{"compound": "strontium osmium hydride Sr2OsH6", "space_group": "No. 225", "system": "(110) slab, 5.3 Å thick", "method": "r²SCAN+SOC", "calculated band gap [eV]": 1.97}
{"compound": "CoAsS", "space_group": "No. 198", "system": "Sb_As, on 1 of 8 sublattice sites", "method": "DFT (LDA)", "remark": "doubtful: it includes the strain energy of another functional's geometry", "substitution energy [eV]": 0.79}
{"compound": "zirconium carbide Zr5C4", "space_group": "No. 166", "system": "(10-11) slab, 5.7 Å thick", "method": "DFT-PBEsol", "density of states within about 0.2 eV of the Fermi level [states/eV per atom]": 0.767}
{"compound": "Fe4Si3Ge5", "space_group": "No. 5", "method": "DFT-HSE06", "calculated band gap [eV]": 0.76}
{"compound": "Ba-Au-Ga-Sn compound Ba2Au4Ga3Sn", "space_group": "No. 21", "system": "Ni_Au (site 2 of 3), on 1 of 12 sublattice sites", "method": "DFT-PBEsol", "density of states within about 0.4 eV of the Fermi level [states/eV per atom]": 0.488}
{"compound": "barium titanium hydride BaTiH4", "space_group": "No. 166", "system": "(11-20) slab, 6.9 Å thick", "method": "BLYP", "remark": "doubtful: it includes the strain energy of another functional's geometry", "surface energy [J/m²]": -0.32}
{"compound": "NbC2", "space_group": "P63/mmc", "method": "MS-B86bl", "density of states within about 0.4 eV of the Fermi level [states/eV per atom]": 0.357}
{"compound": "Pd-Sn compound Pd3Sn", "space_group": "No. 139", "system": "(100) slab, 8.1 Å thick", "method": "DFT-r2SCAN", "density of states within about 0.2 eV of the Fermi level [states/eV per atom]": 0.447}